Computed values

1. bare α-quartz SiO₂(0001) reconstructed with surface Si-O-Si bridges, band of the antisymmetric C-H stretch of CH3 bonded to Si (6 modes per cell) at the reacting site after the step SiMe3(NMe2) → SiMe3* + NMe2*, lateral cell size 1.4 nm²: PBEsol (remark: not checked against measurements; the product may have lower forms; rough, from few k-points) infrared intensity (per cell, summed over both in-plane directions) 17 km/mol